Calculated properties

a hydrogen-like model (on r2SCAN's band mass) run on Ag2 Hg1 O2 (space group P43212), H interstitial finished: min(ET − EV, EC − ET) for the deepest defect level = 0.20 eV, donor level below the CBM = 0.20 eV
r2SCAN, against HSE06's band edges run on O12 Te1 Y6 (space group R-3), H interstitial finished: min(ET − EV, EC − ET) for the deepest defect level = 1.37 eV, donor level of interstitial hydrogen below the conduction-band minimum = 1.37 eV
r2SCAN+rVV10, against HSE06's band edges run on Ba1 S3 Sn1 (space group Pnma), H interstitial finished: min(ET − EV, EC − ET) for the deepest defect level = 0.15 eV, donor level below the CBM = 0.15 eV, Hi acceptor level above the VBM = 1.69 eV
a hydrogen-like model (on r2SCAN's band mass) run on As2 O6 Tl1 (space group P-31m), H interstitial finished: min(ET − EV, EC − ET) for the deepest defect level = 0.02 eV, donor level below the CBM = 0.02 eV
a hydrogen-like model (on r2SCAN's band mass) run on beta-tricadmium tellurate, H interstitial finished: min(ET − EV, EC − ET) for the deepest defect level = 0.03 eV, donor level below the CBM = 0.03 eV
r2SCAN, against HSE06's band edges run on Cs2Th(AsO4)2 (space group I41/amd), Ge on As's site finished: min(ET − EV, EC − ET) for the deepest defect level = 1.81 eV, acceptor charge transition level referenced to the VBM = 1.81 eV, classical energy barrier to non-radiative capture at the defect = 0.72 eV
r2SCAN, against HSE06's band edges run on Li3AgTe2 (space group Ia-3), interstitial H finished: min(ET − EV, EC − ET) for the deepest defect level = 1.09 eV, donor level below the CBM = 1.55 eV, acceptor charge transition level referenced to the VBM = 1.09 eV
r2SCAN+rVV10, against HSE06's band edges run on cesium diiodobromide (space group Pnma), H interstitial finished: min(ET − EV, EC − ET) for the deepest defect level = 1.31 eV, donor level below the CBM = 1.51 eV, Hi acceptor level above the VBM = 1.56 eV